Calculations on the reaction Ni(CH2CHCH2)(Cp)* → Ni(CH2CHCH)(Cp)* + H* on Al-terminated NiAl(100) with RPBE//rev-vdW-DF2 (remark: the barrier may be too low, as DFT didn't follow the whole path) yield an energy barrier for the surface reaction from the adsorbed initial state of 0.68 eV and a TS energy vs. gas-phase reactant of -1.23 eV.
With RPBE//rev-vdW-DF2, we obtain for the N2H4* → 2 NH2* step on Mo(110) bearing an adlayer of 12.5 CO/nm² (slab cell with a surface area of 1.12 nm²) (remark: the reactant is unbound in this method, so this means little) an energy barrier for the surface reaction from the adsorbed initial state of 1.30 eV.
With optB88-vdW//rev-vdW-DF2, we obtain for Si3H8* → SiH3SiHSiH3* + H* on the Mo/Si-terminated (110) surface of tetragonal MoSi2 (remark: the same calculation in rev-vdW-DF2 missed its lab check; an adsorbate has partly split; it probably has a faster way to split) an energy barrier for the surface reaction from the adsorbed initial state of 0.26 eV.
Calculations on H2O* → OH* + H* on Ru(0001) precovered with 2.9 tmm nm⁻² (1.02 nm² cell, tmm: trimethylenemethane) with optB88-vdW//rev-vdW-DF2 (remark: the same calculation in rev-vdW-DF2 missed its lab check on clean surfaces' barriers) yield an energy barrier for the surface reaction from the adsorbed initial state of 0.68 eV, a reverse barrier referenced to the products adsorbed separately of 1.09 eV and a TS energy vs. gas-phase reactant of 0.45 eV.
Calculations on the reaction ZrCp2Cl* → ZrCpCl* + (Cp)* on Si-terminated ZrSi2(021) (axes c < a < b) with rev-vdW-DF2 (remark: this method missed its lab check; DFT didn't follow the whole path) yield an energy barrier for the surface reaction from the adsorbed initial state of 1.05 eV.
Calculations on the reaction Ir(cyclo[CCHCHCHCH])* → Ir* + cyclo[CCHCHCHCH]* on Ir(100) with r²SCAN+rVV10//rev-vdW-DF2 (remark: the same calculation in rev-vdW-DF2 missed its lab check; an adsorbate's ring lies on the surface, and has nearly left its metal) yield an energy barrier for the surface reaction from the adsorbed initial state of 0.62 eV.
Calculations on the formation of HCOO* and H* from HCOOH* on the Rh(111) slab with EtCp preadsorbed at a surface density of 1.9 nm⁻² (slab cell with a surface area of 1.57 nm²) with optB88-vdW//rev-vdW-DF2 (remark: the same calculation in rev-vdW-DF2 missed its lab check on clean surfaces' barriers) yield an energy barrier for the surface reaction from the adsorbed initial state of 0.15 eV and a reverse barrier referenced to the products adsorbed separately of 0.87 eV.
With optB88-vdW//rev-vdW-DF2, we obtain for the reaction Al(dmap)I* → Al(dmap)* + I* on Al-terminated Ni2Al3(10-11) (dmap: 1-dimethylamino-2-propoxide) (remark: the same calculation in rev-vdW-DF2 missed its lab check) an energy barrier for the surface reaction from the adsorbed initial state of 0.27 eV.